{"formula": "clean (110) facet of Mo", "case": "reaction Mo(NtBu)2(NMe2)2 → Mo(NtBu)(NMe2)2* + NtBu* (Mo(NtBu)2(NMe2)2 = bis(tert-butylimido)bis(dimethylamido)molybdenum) at a full inhibitor layer of aniline (bound by aniline → C6H6N* + ½ H2; 2.6 per nm²), less one molecule per cell,, 1.54 nm² of surface per supercell", "xc": "r²SCAN+rVV10", "shorter active Mo-N distance in the transition state [Å]": 1.85, "longer reacting Mo-N distance at the transition state [Å]": 2.77, "interatomic distance of the reacting Mo–Mo pair in the TS geometry [Å]": 2.84}